Within rev-vdW-DF2, the band of the bend of CH bonded to two C and Mg (mixed with the C-C stretch of CH bonded to two C and Mg; the 2nd highest in wavenumber of 4 such; 2 modes per cell) at the reacting site after the step O-SiMe3* + MgCp2 → O-Mg(C5H5)* + Si(C5H5)Me3 (earlier: SiMe3(NMe2) binds at O-H and loses NMe2 as HNMe2) on OH-terminated α-cristobalite SiO2(101) with 4.9 single Si-OH groups per nm² (1.6 nm² surface cell) (remark: such values missed their lab check in r2SCAN+rVV10; the product may have lower forms) is found to have a harmonic band position averaged over modes with intensities as weights of 996 cm-1.